Computed values

(110)-oriented TiTaW₂ surface [F4̄3m], 11.2-Å-thick slab by N12 => WF 4.37 eV
SmPt₂Ge₂ [P4/nmm] by r2SCAN => net spin moment 1.14 μ_B/atom
LaCoAl₆ [P4/mmm], Ge atom occupying an Al lattice site (GeAl) (5-fold site), 1-in-24 replacement by r2SCAN => electronic density of states near the Fermi level (within about 0.4 eV) 0.358 states/eV per atom
GeSb₂Te₄ [Pbam], nanosheet, thickness 1 layer by rev-vdW-DF2 => ΔHf 0.10 eV per atom
(010)-oriented La₆PtSe₅ surface [C2/m], 6.4-Å-thick slab by r2SCAN+SOC (remark: doubtful: it includes the strain energy of another functional's geometry) => surface energy γ 0.85 J m⁻²
Sr2PdAg [P4/mmm] by PET-OMAD-S (machine-learned potential) => elastic stiffness constant C44 19.32 GPa, Poisson's ratio (Hill) 0.288, longitudinal wave speed cL in a polycrystal 3.244 km/s, polycrystalline transverse sound velocity 1.770 km/s, ΘD (elastic) 197.6 K
Na₄CoO₄ [P1̄], neutral Na vacancy defect (VNa) (site 1 of 4), pure-element reservoirs, 36-atom supercell by HSE06 (remark: not the ground state; doubtful: it includes the strain energy of another functional's geometry) => energy of formation 4.04 eV
CsSiTe3 [Cc], Bi substituting for Te (site 2 of 6), 1 in 24 by PBEsol+D3 (remark: doubtful: it includes the strain energy of another functional's geometry) => substitution energy 0.74 eV
(110)-oriented AgIn₄ surface [I4/m], 4.9-Å-thick slab by PBEsol (remark: doubtful: the k-mesh, or the interpolation on it, may be too coarse) => electronic density of states near the Fermi level (within about 0.2 eV) 0.309 states/eV per atom
ScSeS [P1̄] by LDA (remark: doubtful) => electron effective mass 0.55 m₀
WTiO4, (110) film, about 7 Å thick ({100} on the underlying tetragonal axes), with Te for the outermost O by r2SCAN => WF 4.65 eV
(010)-oriented Ca₂CdSb₂ surface [Pnma], 9.2-Å-thick slab by HSE03 => calculated direct band gap 0.992 eV